DFT results

Q: What does PBE give for TiSi in Cmmm (+2% uniaxial strain along [001])?
A: The theoretical VBM–CBM gap is 0.0 eV.
In experiments on unstrained TiSi (Pnma), the band gap is 0 eV (metallic, no gap).

Task: estimate the PBE result for RhFeSc in Imma.
Answer: E$_{form}$ -0.5 eV per atom

Task: estimate the GW (G₀W₀@PBE) result for AlSc$_2$InN$_4$ in P$\bar{4}$m2 ((001) biaxial strain, ε = +1.5%).
Answer: theoretical VBM–CBM gap 2.6 eV

Task: estimate the PBEsol result for MgHgZn2Te4 in P-4m2 (-2.25% uniaxial strain along [100]).
Answer: average electron effective mass 0.06 m_e

Task: estimate the PBEsol result for LuGa2AlO6 in R3.
Answer: hole conductivity effective mass (directional harmonic mean) 2.674 m_e, Hill-averaged shear modulus G$_H$ 84.40 GPa, VRH Young's modulus 220.5 GPa, stiffness matrix element C11 348.7 GPa and stiffness matrix element C12 169.0 GPa

Q: What does PBE+D3(BJ) give for MoTi$_3$S$_7$Se in P3m1?
A: The mean atomic volume is 18 Å³/atom.

Task: estimate the PBE result for AlGaSc$_2$O$_6$ in R3 (remark: doubtful).
Answer: hole conductivity effective mass (directional harmonic mean) 1.109 m_e

Q: What does PET-MAD-S 1.6 (machine-learned potential) give for VTaTiSi$_6$ in P2 (remark: without LO-TO splitting)?
A: The highest Γ-point phonon frequency is 409 cm^-1.

Q: What does PBEsol give for eta-AuSn4 in Ccce (remark: doubtful)?
A: The density of states within about 0.2 eV of the Fermi energy is 0.440 states/eV per atom.

Task: estimate the r2SCAN result for Ba$_3$GeSe$_4$ in Pm$\bar{3}$m.
Answer: mean atomic volume 34 Å³/atom

Q: What does PBE give for TiMoC$_2$ in P6$_3$mc (at 6 GPa)?
A: The volumetric mass density is 6.064 g/cm^3, the avg. NN distance r$_{NN}$ is 2.041 Å and the mean bond length between the Ti site and its 4 nearest neighbours is 2.052 Å.

Q: What does PBE give for CuCo$_2$ in P$\bar{3}$m1?
A: The v$_L$ (polycrystal) is 5.663 km s⁻¹, the polycrystalline shear wave velocity is 3.030 km s⁻¹ and the θ$_D$^el is 449.6 K.

Q: What does PBE give for Mn$_7$Pr$_3$C$_2$ in P$\bar{3}$m1?
A: The E$_{form}$ is 0.1 eV per atom.

Q: What does PBEsol give for Ni$_2$LaGe$_2$ in I4/mmm (-1% uniaxial deformation along [001])?
A: The density of states within about 0.2 eV of the Fermi energy is 0.773 states/eV per atom, the energy relative to the unstrained structure is 0.403 meV per atom and the axial stress under uniaxial loading (tensile positive) is -1.030 GPa.

Q: What does PBE give for cubic Li$_3$Sb (using the Li$_3$Bi cell parameters)?
A: The lowest zone-center optical phonon frequency (negative if imaginary) is 137.9 cm^-1.

Q: What does PBE give for VHfN$_2$ in P$\bar{3}$m1?
A: The magnetization M is 0.3 μ_B/atom.